monoclinic CuAuCl$_{2}$ (C2/c, no. 15) by optB86b-vdW → ρ 6.09 g/cc, energy above the convex hull of competing phases 98 meV atom⁻¹
cubic AuCdSb (F$\bar{4}$3m, no. 216) by DFT (PBEsol) → ρ 10.18 g/cc, density of states at the Fermi level 0.28 per eV per atom
cubic BaAl$_{2}$ (Fd$\bar{3}$m, no. 227) by r2SCAN+rVV10 → ρ 4.18 g/cc, energy above the convex hull of competing phases 48 meV atom⁻¹, cohesive energy per atom 3.50 eV per atom, density of states at the Fermi level 0.52 per eV per atom
CaPaPt2P2 (P-3m1) by DFT (r2SCAN) → ρ 10.20 g/cc, energy above the convex hull of competing phases -24 meV atom⁻¹, cohesive energy per atom 5.72 eV per atom, density of states at the Fermi level 0.42 per eV per atom
orthorhombic Cs$_{2}$AgNbS$_{4}$ (Fddd, no. 70) by r2SCAN+rVV10 → ρ 3.89 g/cc, cohesive energy per atom 4.21 eV per atom
cubic LiSr$_{2}$CoH$_{6}$ (Fm$\bar{3}$m, no. 225), no spin by r2SCAN+rVV10 → ρ 3.95 g/cc, cohesive energy per atom 2.95 eV per atom, density of states at the Fermi level 0.38 per eV per atom
monoclinic In$_{2}$ZrS$_{4}$Br$_{2}$ (C2/m, no. 12) by r2SCAN+rVV10 → ρ 4.45 g/cc, cohesive energy per atom 4.08 eV per atom
rhombohedral Pd$_{2}$Cu$_{3}$Zn$_{4}$In (R$\bar{3}$m, no. 166) by DFT (r2SCAN) → ρ 9.29 g/cc, cohesive energy per atom 3.06 eV per atom, density of states at the Fermi level 0.286 per eV per atom
Ba2PtI2 (R-3m) by r2SCAN+rVV10 → ρ 5.72 g/cc, cohesive energy per atom 4.12 eV per atom
cubic Th$_{4}$Os$_{3}$ (I$\bar{4}$3d, no. 220) by DFT (r2SCAN) → ρ 14.37 g/cc, energy above the convex hull of competing phases 47 meV atom⁻¹, cohesive energy per atom 7.18 eV per atom, density of states at the Fermi level 0.21 per eV per atom
cubic cadmium indium sulfide (Fd$\bar{3}$m, no. 227) by r2SCAN+rVV10 → ρ 4.86 g/cc, energy above the convex hull of competing phases -43 meV atom⁻¹, cohesive energy per atom 3.52 eV per atom [lab value: density 5 g/cm³]
cubic potassium hexabromotellurate by r2SCAN+rVV10 → ρ 3.80 g/cc, energy above the convex hull of competing phases 23 meV atom⁻¹, cohesive energy per atom 2.60 eV per atom
orthorhombic CaAc$_{2}$Te$_{7}$ (Pmmn, no. 59) by r2SCAN+rVV10 → ρ 6.80 g/cc, energy above the convex hull of competing phases 15 meV atom⁻¹, cohesive energy per atom 4.12 eV per atom, density of states at the Fermi level 0.15 per eV per atom
trigonal Bi$_{2}$Ti$_{2}$S$_{5}$ (P$\bar{3}$m1, no. 164) by r2SCAN+D4 → ρ 5.84 g/cc, energy above the convex hull of competing phases 111 meV atom⁻¹, density of states at the Fermi level 0.45 per eV per atom
hexagonal Y$_{4}$NiCu$_{3}$Si$_{4}$ (P$\bar{6}$m2, no. 187) by DFT (r2SCAN) → ρ 5.37 g/cc, energy above the convex hull of competing phases 4 meV atom⁻¹, cohesive energy per atom 5.05 eV per atom, density of states at the Fermi level 0.25 per eV per atom
trigonal PbB$_{2}$O$_{3}$F$_{2}$ (P31m, no. 157) by DFT (r2SCAN) → ρ 6.24 g/cc, energy above the convex hull of competing phases -24 meV atom⁻¹, cohesive energy per atom 5.78 eV per atom